First-principles data

## amorphous In-Ga-Zn oxide (In:Ga:Zn = 1:4:1), O atom (neighbours Ga at 1.91 Å (which has 4 O), In at 2.15 Å (6 O), In at 2.18 Å (6 O), In at 2.41 Å (6 O)), defect-free, quenched sample 4, 1 eV broadening, energy scale calibrated to ZnO's measured peak
LAK with a full core hole on r2SCAN geometries results
remark: not checked against measurements; a learned potential made the glass
O K-edge absorption cross section at the 1st of 2 peaks: 1.36 Mb
maximum cross-section σ$_{max}$ of O K-edge absorption peak 2 of 2: 0.97 Mb